Formula	Space group	Case	Method	Result
aluminum tantalum oxide (AlTaO4)	I4_1md	(110)-oriented surface, slab thickness = 6.9 Å	vdW-DF-C09	electron affinity χ 4.67 eV
ruthenium palladium nickel germanide (RuPd2NiGe2)	P-4m2	(001)-oriented surface, slab thickness = 19.5 Å	PET-OMat-S (machine-learned potential)	surface energy 1.07 J m⁻²